Formula	Space group	Theory	Energy separation between the two highest valence bands [eV]
hexagonal KZn4SbO7	P6_3mc, no. 186	r2SCAN	0.00
monoclinic RbLiZnCl4	P2_1/m, no. 11	r2SCAN+rVV10	0.30
monoclinic C8H10O5	P2_1, no. 4	r2SCAN+rVV10	0.00
monoclinic C6H4CsNO3	P2_1/c, no. 14	r2SCAN+rVV10	0.00
monoclinic Dy4O4(BO3)Cl	P2_1/c, no. 14	r2SCAN	0.00
tetragonal Li6NI2Br	I4/m, no. 87	r2SCAN	0.00
LiCaMgSiN3	C2/m	r2SCAN	0.53
monoclinic Rb3K2InI6	C2/m, no. 12	r2SCAN+rVV10	0.96